DFT results

## zincblende GaP (F-43m), substitutional germanium impurity at the phosphorus site (Ge_{P}), spin-polarized, total moment 1 μB at charge state 0 and 0 μB at charge state -1
HSE06 results
remark: such energies were too low in their lab check
vertical luminescence energy for conduction-band electron capture, initial defect charge 0: 1.76 eV
vertical valence-band-to-defect transition energy, initial charge 0: 0.50 eV

## wurtzite Zn0.67Mg0.33O with In on 4.17% of the cation sites and compensating vacancies on 2.08% of the cation sites, stress-free, one quasi-random Zn29Mg16In2O48 cell, single domain
HSE06 results
remark: the same calculation in r2SCAN+rVV10 missed its lab check
piezoelectric charge constant d31: -12.5 pm/V
piezoelectric charge constant d15: -8.6 pm/V

## a-In–Ga–Zn–O with cation ratio In:Ga:Zn = 3:1:1, O atom (bonded to 2 In and 1 Zn; 2.88 Å from the defect) at interstitial H (charge -1; as H on metal; nearest metals Zn at 1.6 Å, In at 1.9 Å, In at 2.3 Å, Zn at 3.0 Å and Zn at 3.5 Å)
r2SCAN results
remark: not checked against measurements; a learned potential made the glass; usually not the lowest form at this charge; without the cell's charged background, about 0.2 eV higher per unit of positive charge; with the core hole its sign may differ
ΔE_B(O 1s, initial state) with respect to the pristine-film O average: -0.30 eV
initial-state ΔBE(O 1s) vs. the same atom without the defect: -0.18 eV

## bare Ru(0001), band of the C-H stretch of CH bonded to two C (one mode per cell) at the reacting site before the step C5H5* + H* → CpH (earlier: CpH dissociates at a bond to H), 1.0 nm² cell
r²SCAN+rVV10 results
remark: such values missed their lab check in r2SCAN+rVV10
harmonic frequency: 3032 1/cm
fundamental frequency in the Morse oscillator model: 2894 1/cm
ω_harm (D in place of H): 2240 1/cm

## Ru(PF₃) on Ru/Si-terminated CsCl-type RuSi(110) precovered with 6.2 P atoms per square nanometre, simulation cell of 0.97 nm² in the surface plane
rev-vdW-DF2 results
minimum adsorbate–surface Ru–P distance: 2.24 Å
minimum adsorbate–surface Ru–Si distance: 2.37 Å
nearest-neighbor distance from adsorbate Ru to surface Ru: 2.90 Å
intra-adsorbate Ru–P bond length: 2.28 Å
intra-adsorbate F–P bond length: 1.58 Å

## gaseous Zr(NCO)(NMe2)3, name: tris(dimethylamido)(isocyanato)zirconium
ωB97M-V//ωB97X-D3(BJ) results
remark: not checked against measurements
VIE: 8.20 eV
IE_ad: 7.35 eV
AEA: 0.04 eV
negative-ion vertical detachment energy: 0.80 eV

## anatase (O₂Ti), complex of a substitutional magnesium impurity at the titanium site and a substitutional fluorine impurity at the oxygen site (Mg_{Ti}–F_{O}), charge 0, spin 1/2, about C2v symmetry, nucleus: F with 1 Mg at 2.08 Å and 2 Ti at 2.08 Å, part of the defect, 4.25 Å from the atom with the most spin
HSE06 results
remark: this charge is never the stable one; in a test radical the isotropic part was over 25% off the all-electron value
¹⁹F isotropic hfc constant: -0.06 MHz
anisotropic hf coupling A_aniso of ¹⁹F (A∥ = A_iso + 2A_aniso): 0.82 MHz

## six-coordinated surface site of ScF₃(100), ligand transfer F* + Hacac → acac* + HF, which hands acac to a top Sc atom (originally bonded to 6 F), lateral cell area of 1.62 nm²
RPBE//r²SCAN+rVV10 results
remark: r2SCAN+rVV10 missed its lab check on barriers; a higher saddle may lie on the way; a lower path may exist; a more strongly bound state lies off this path; the barrier may be largely the molecule's release from another site; the saddle covers only part of the step
overall barrier including desorption (largest rise from any state to a later one): 1.18 eV

## amorphous In-Ga-Zn oxide (In:Ga:Zn = 2:1:3), Ga atom (bonded to 4 O; 3.21 Å from the defect) at an O vacancy (charge 0; the missing O was bonded to 3 In; nearest metals In at 1.9 Å, In at 2.0 Å, In at 2.6 Å, Ga at 2.7 Å and Ga at 3.2 Å)
HSE06 on r²SCAN geometries results
remark: such values missed their lab check; a learned potential made the glass
C_Q(⁷¹Ga): -22.8 MHz

## surface reaction Ir(cyclo[CCHCHCHCH])_ads → Ir_ads + cyclo[CCHCHCHCH]_ads on Ir(100)
harmonic transition-state theory on RPBE//rev-vdW-DF2 results
log10 of the reverse reaction rate per site in s⁻¹ at unit coverages and 300 °C: 9.8

## adsorbed Ti monomer on ML 1T-ZrS₂
r²SCAN+rVV10 results
remark: may depend on the cell and k-mesh
adatom–S bond length (shortest) at the most stable site: 2.33 Å
vertical adatom height in the most favourable adsorption site, referenced to the clean surface's outermost atom: 0.90 Å
net Bader charge at the lowest-energy adsorption site: 1.36 e
abs(m_s) of the adatom from Hirshfeld partitioning, lowest-energy adsorption site: 1.45 μB

## α-Al₂O₃, substitutional osmium impurity at the aluminum site (Os_{Al}), global-minimum configuration found for each charge state
HSE06 results
remark: the supercell may bias an open shell's anisotropy; not checked against measurements
P_min (q = +1, E_F at VBM), lowest principal value of the elastic dipole tensor P_ij (P > 0 for expansion): 7.6 eV
middle principal elastic dipole moment at charge +1, Fermi level at VBM (sign convention: positive expands the crystal): 10.1 eV
most positive principal value of the elastic dipole tensor for charge state +1, Fermi level pinned at the VBM (positive for an expansive defect): 16.6 eV

## non-crystalline Ga-Zn oxide of metal composition Ga:Zn = 5:1, O atom (neighbours Ga at 1.94 Å (which has 3 O), Zn at 2.01 Å (4 O), Ga at 2.03 Å (4 O), Ga at 2.05 Å (5 O); 2.3 Å from the defect) at an O vacancy (charge 0; the missing O was bonded to 3 Ga; nearest metals Ga at 1.5 Å, Ga at 1.6 Å, Ga at 2.1 Å, Ga at 3.6 Å and Ga at 3.7 Å), smeared by 1 eV, energy axis anchored to the peak position measured for ZnO
r²SCAN with a full core hole results
remark: such values missed their lab check; a learned potential made the glass
O K-edge absorption onset at a cross section of 0.25 Mb: 532.23 eV
centroid energy of the O K-edge absorption spectrum between 528 and 548 eV: 538.93 eV
energy position of peak 1 of 5 in the O K-edge X-ray absorption near-edge structure: 535.0 eV
O K-edge XAS peak position (peak 2 of 5): 537.4 eV
photon energy at the 3rd of 5 O K-edge absorption maxima: 539.8 eV
O K-edge XAS peak position (4th of 5 peaks): 542.0 eV

## diamond cubic Si (Fd-3m), Bi on Si's site next to interstitial Si, charge 0, spin 1/2, about Cs symmetry, nucleus: Si with 4 Si at 2.32 to 2.37 Å, 5.11 Å from the atom with the most spin, mean of 2 alike
r²SCAN on HSE06 geometries results
remark: the isotropic part lacks core polarization
Fermi-contact hyperfine coupling a for silicon-29: -45.3 MHz
A_dip(²⁹Si) (A∥ = A_iso + 2A_dip): -3.04 MHz

## wurtzite GaN (P6₃mc), complex of a substitutional oxygen impurity at the nitrogen site and a substitutional lithium impurity at the gallium site (O_{N}–Li_{Ga}), charge 0, spin 1/2, about Cs symmetry, nucleus: O with 3 Ga at 1.95 to 1.97 Å and 1 Li at 2.01 Å, part of the defect, 3.49 Å from the atom with the most spin
r²SCAN on HSE06 geometries results
oxygen-17 quadrupole coupling constant (QCC): 4.16 MHz
Voronoi atomic spin population ρ: 0.003 electrons

## amorphous In-Ga-Zn oxide (In:Ga:Zn = 1:1:4), O atom (bonded to 1 Ga and 3 Zn; 3.81 Å from the defect) at interstitial H (charge -1; as H on metal; nearest metals Zn at 1.8 Å, Ga at 1.8 Å, Zn at 2.2 Å, Zn at 2.5 Å and Zn at 2.7 Å)
r2SCAN results
remark: such values missed their lab check; a learned potential made the glass; usually not the lowest form at this charge
¹⁷O QCC (C_Q): -1.96 MHz
η_Q: 0.57